First-principles data

| formula | case | method | remark | result |
|---|---|---|---|---|
| amorphous In-Ga-Zn oxide (In:Ga:Zn = 5:1:6) | O atom (bonded to 1 In and 3 Zn; 2.55 Å from the defect) at an O vacancy holding two H (charge +2; as one H on metal and a hydroxyl; the missing O was bonded to 1 In and 3 Zn; nearest metals Zn at 1.8 Å, In at 2.0 Å, Zn at 2.4 Å, Zn at 2.4 Å and In at 3.6 Å) | LAK on r²SCAN geometries | such values missed their lab check; a learned potential made the glass; includes a lasting rearrangement of the glass | C_Q (e²qQ/h) of ¹⁷O 3.60 MHz |
| non-crystalline In–Ga–Zn oxide with [In]:[Ga]:[Zn] = 3:1:2 | O atom (bonded to 2 In and 1 Zn at 2.03 to 2.24 Å), pristine structure from quench run 2 | HSE06 on r²SCAN geometries | such values missed their lab check; a learned potential made the glass | C_Q (e²qQ/h) of ¹⁷O -2.71 MHz |
| underdense amorphous InGaZnO4 of density 5.24 g/cm³ | O atom (bonded to 2 In and 2 Ga; 2.98 Å from the defect) at an O vacancy holding two H (charge 0; as two H on metals; the missing O was bonded to 2 Ga and 1 Zn; nearest metals Ga at 1.9 Å, Zn at 2.1 Å, Ga at 2.2 Å, In at 3.4 Å and Ga at 3.7 Å) | LAK on r²SCAN geometries | such values missed their lab check; a learned potential made the glass | C_Q (e²qQ/h) of ¹⁷O -3.20 MHz |
| non-crystalline In–Ga–Zn oxide with [In]:[Ga]:[Zn] = 2:1:1 | O atom (bonded to 1 In, 1 Ga and 1 Zn; 3.75 Å from the defect) at an O vacancy (charge +2; the missing O was bonded to 2 In and 2 Zn; nearest metals Zn at 1.8 Å, Zn at 2.1 Å, In at 2.3 Å, In at 2.7 Å and Ga at 3.3 Å) | LAK on r²SCAN geometries | such values missed their lab check; a learned potential made the glass; includes a lasting rearrangement of the glass | C_Q (e²qQ/h) of ¹⁷O 4.94 MHz |
| non-crystalline In–Ga–Zn oxide with [In]:[Ga]:[Zn] = 1:3:2 | O atom (bonded to 2 In and 2 Zn; 2.83 Å from the defect) at an O vacancy holding one H (charge +1; as H on metal; the missing O was bonded to 1 In, 1 Ga and 1 Zn; nearest metals Zn at 1.8 Å, In at 2.2 Å, Ga at 2.7 Å, Zn at 3.3 Å and Zn at 3.7 Å) | LAK on r²SCAN geometries | such values missed their lab check; a learned potential made the glass | C_Q (e²qQ/h) of ¹⁷O 2.98 MHz |
| amorphous In-Ga-Zn oxide (In:Ga:Zn = 1:2:1) | O atom (bonded to 3 In and 1 Ga at 1.98 to 2.23 Å), defect-free, quenched sample 4 | r²SCAN with semicore states | such values missed their lab check; a learned potential made the glass | C_Q (e²qQ/h) of ¹⁷O 1.69 MHz |
| amorphous gallium-zinc oxide (5:1 Ga:Zn) | O atom (bonded to 2 Ga at 1.79 Å), pristine structure from quench run 2 | LAK on r²SCAN geometries | such values missed their lab check; a learned potential made the glass | C_Q (e²qQ/h) of ¹⁷O -5.06 MHz |
| a-In2O3 | O atom (bonded to 3 In; 3.39 Å from the defect) at an O vacancy (charge 0; the missing O was bonded to 3 In; nearest metals In at 1.7 Å, In at 2.0 Å, In at 2.6 Å, In at 3.8 Å and In at 3.8 Å) | LAK on r²SCAN geometries | such values missed their lab check; a learned potential made the glass; it may ionize in a larger cell | C_Q (e²qQ/h) of ¹⁷O 2.79 MHz |
| amorphous In-Ga-Zn oxide (In:Ga:Zn = 10:1:1) | O atom (bonded to 3 In; 3.19 Å from the defect) at an O vacancy holding one H (charge -1; as H on metal; the missing O was bonded to 3 In and 1 Zn; nearest metals In at 1.7 Å, In at 2.0 Å, In at 2.3 Å, In at 3.5 Å and In at 3.9 Å) | HSE06 on r²SCAN geometries | such values missed their lab check; a learned potential made the glass; it may ionize in a larger cell; metals trap two of the electrons, and in HSE06 such forms are almost never as stable as charge +1 | C_Q (e²qQ/h) of ¹⁷O -3.47 MHz |
| amorphous In-Ga-Zn oxide (In:Ga:Zn = 3:2:1) | O atom (bonded to 2 In, 1 Ga and 1 Zn at 1.88 to 2.58 Å), defect-free, quenched sample 1 | r²SCAN with semicore states | such values missed their lab check; a learned potential made the glass; the sign means little, as η is near 1 | C_Q (e²qQ/h) of ¹⁷O 2.57 MHz |
| non-crystalline In–Ga–Zn oxide with [In]:[Ga]:[Zn] = 1:1:2 | O atom (bonded to 1 In and 3 Zn at 1.94 to 2.20 Å), pristine structure from quench run 1 | LAK on r²SCAN geometries | such values missed their lab check; a learned potential made the glass; the sign means little, as η is near 1 | C_Q (e²qQ/h) of ¹⁷O -1.62 MHz |
| non-crystalline In–Ga–Zn oxide with [In]:[Ga]:[Zn] = 4:2:3 | O atom (bonded to 3 In and 1 Zn at 2.09 to 2.35 Å), pristine structure from quench run 6 | r²SCAN with semicore states | such values missed their lab check; a learned potential made the glass | C_Q (e²qQ/h) of ¹⁷O -2.21 MHz |
| amorphous indium-gallium oxide (1:2 In:Ga) | O atom (bonded to 1 In and 2 Ga; 2.42 Å from the defect) at an O vacancy (charge 0; the missing O was bonded to 4 Ga; nearest metals Ga at 1.8 Å, Ga at 2.1 Å, Ga at 2.3 Å, Ga at 2.3 Å and Ga at 3.2 Å) | DFT-r2SCAN | such values missed their lab check; a learned potential made the glass | C_Q (e²qQ/h) of ¹⁷O 3.95 MHz; electric field gradient asymmetry parameter 0.67 |
| amorphous gallium-zinc oxide (2:1 Ga:Zn) | O atom (bonded to 1 Ga and 3 Zn; 3.76 Å from the defect) at interstitial H (charge +1; as a hydroxyl; nearest metals Ga at 2.2 Å, Ga at 2.3 Å, Ga at 2.6 Å, Ga at 2.8 Å and Ga at 3.4 Å) | LAK on r²SCAN geometries | such values missed their lab check; a learned potential made the glass | C_Q (e²qQ/h) of ¹⁷O 3.67 MHz |
| amorphous In-Ga-Zn oxide (In:Ga:Zn = 2:1:3) | O atom (bonded to 1 In and 3 Zn; 3.35 Å from the defect) at interstitial H (charge +1; as a hydroxyl; nearest metals Zn at 2.3 Å, In at 2.3 Å, Zn at 2.4 Å, Ga at 2.7 Å and Zn at 3.0 Å) | LAK on r²SCAN geometries | such values missed their lab check; a learned potential made the glass | C_Q (e²qQ/h) of ¹⁷O -1.55 MHz |
| a-Ga2O3 | O atom (bonded to 3 Ga; 2.68 Å from the defect) at interstitial H (charge +1; as a hydroxyl; nearest metals Ga at 2.4 Å, Ga at 2.5 Å, Ga at 2.7 Å, Ga at 3.1 Å and Ga at 3.3 Å) | HSE06 on r²SCAN geometries | such values missed their lab check; a learned potential made the glass; includes a lasting rearrangement of the glass | C_Q (e²qQ/h) of ¹⁷O 6.09 MHz |
| non-crystalline In–Ga–Zn oxide with [In]:[Ga]:[Zn] = 3:1:1 | O atom (bonded to 4 In; 3.41 Å from the defect) at an O vacancy (charge +2; the missing O was bonded to 2 In, 1 Ga and 1 Zn; nearest metals Zn at 2.1 Å, In at 2.5 Å, In at 2.5 Å, Ga at 2.7 Å and In at 3.5 Å) | DFT-r2SCAN | such values missed their lab check; a learned potential made the glass; includes a lasting rearrangement of the glass; the sign means little, as η is near 1 | C_Q (e²qQ/h) of ¹⁷O -1.73 MHz; electric field gradient asymmetry parameter 0.98 |
| amorphous indium-zinc oxide (1:3 In:Zn) | O atom (bonded to 2 In and 1 Zn; to 3 In and 1 Zn without the defect; 2.44 Å from the defect) at an O vacancy holding one H (charge +1; as H on metal; the missing O was bonded to 2 In and 1 Zn; nearest metals Zn at 1.8 Å, In at 2.1 Å, Zn at 2.7 Å, In at 2.7 Å and Zn at 2.9 Å) | LAK on r²SCAN geometries | such values missed their lab check; a learned potential made the glass; includes a lasting rearrangement of the glass | C_Q (e²qQ/h) of ¹⁷O 3.44 MHz |
| amorphous indium-gallium oxide (3:1 In:Ga) | O atom (bonded to 4 In at 2.19 to 2.36 Å), pristine structure from quench run 1 | LAK on r²SCAN geometries | such values missed their lab check; a learned potential made the glass | C_Q (e²qQ/h) of ¹⁷O -1.63 MHz |
| non-crystalline In–Ga–Zn oxide with [In]:[Ga]:[Zn] = 1:3:6 | O atom (bonded to 1 In, 1 Ga and 1 Zn; 2.90 Å from the defect) at an O vacancy (charge 0; the missing O was bonded to 1 Ga and 3 Zn; nearest metals Zn at 1.5 Å, Ga at 1.5 Å, Zn at 2.0 Å, Zn at 2.3 Å and Zn at 3.4 Å) | DFT-r2SCAN | such values missed their lab check; a learned potential made the glass | C_Q (e²qQ/h) of ¹⁷O 5.67 MHz; electric field gradient asymmetry parameter 0.46 |
| amorphous In-Zn oxide (In:Zn = 1:1) | O atom (bonded to 4 Zn; 3.92 Å from the defect) at an O vacancy holding one H (charge +1; as H on metal; the missing O was bonded to 1 In and 3 Zn; nearest metals Zn at 1.7 Å, In at 2.2 Å, Zn at 2.4 Å, Zn at 2.5 Å and In at 3.3 Å) | LAK on r²SCAN geometries | such values missed their lab check; a learned potential made the glass | C_Q (e²qQ/h) of ¹⁷O 2.01 MHz |
| amorphous indium-zinc oxide (5:1 In:Zn) | O atom (neighbours Zn at 1.98 Å (which has 4 O), In at 2.09 Å (6 O), In at 2.14 Å (4 O), In at 2.58 Å (5 O); 3.72 Å from the defect) at an O vacancy holding two H (charge 0; as two H on metals; the missing O was bonded to 4 In and 1 Zn; nearest metals Zn at 1.7 Å, In at 2.4 Å, In at 2.6 Å, In at 2.7 Å and In at 2.7 Å) | DFT-r2SCAN | such values missed their lab check; a learned potential made the glass; the sign means little, as η is near 1 | C_Q (e²qQ/h) of ¹⁷O 3.50 MHz; electric field gradient asymmetry parameter 0.99 |
| amorphous In-Ga oxide (In:Ga = 1:5) | O atom (bonded to 3 Ga; 3.04 Å from the defect) at an O vacancy holding two H (charge +2; as one H on metal and a hydroxyl; the missing O was bonded to 3 Ga; nearest metals Ga at 2.0 Å, Ga at 2.2 Å, Ga at 2.6 Å, Ga at 3.2 Å and Ga at 3.4 Å) | LAK on r²SCAN geometries | such values missed their lab check; a learned potential made the glass | C_Q (e²qQ/h) of ¹⁷O 4.96 MHz |
| amorphous indium-gallium oxide (1:1 In:Ga) | O atom (bonded to 3 In at 2.10 to 2.18 Å), pristine structure from quench run 4 | r²SCAN with semicore states | such values missed their lab check; a learned potential made the glass | C_Q (e²qQ/h) of ¹⁷O 5.64 MHz |